DFT results

Calculations on an O atom (neighbours Ga at 1.81 Å (which has 3 O), Zn at 1.96 Å (4 O), In at 2.20 Å (5 O); 1.99 Å from the defect) at an O vacancy (charge +1; the missing O was bonded to 3 Ga; nearest metals Ga at 1.8 Å, Ga at 2.0 Å, Ga at 2.4 Å, Ga at 2.8 Å and Zn at 3.4 Å) in amorphous InGaZnO4 quenched at 3 K/ps with r²SCAN (remark: not checked against measurements; a learned potential made the glass; this form is never the stable one in HSE06) yield a ¹⁷O Fermi contact term of -29.3 MHz, a ¹⁷O hyperfine coupling Axx (smallest-magnitude principal value) of -13.5 MHz, an oxygen-17 principal hyperfine parameter A of intermediate magnitude of -14.2 MHz and a principal value of A(¹⁷O) with the largest magnitude of -60.2 MHz.